Task: estimate the DFT (PBEsol) result for tetragonal Cu5AgP (P4/mmm, no. 123).
Answer: reflectance at 589 nm 64.51 %, refractive index at 589 nm 1.990, extinction coefficient at 589 nm 3.673, refractive index at 193 nm 1.207 and extinction coefficient at 193 nm 1.643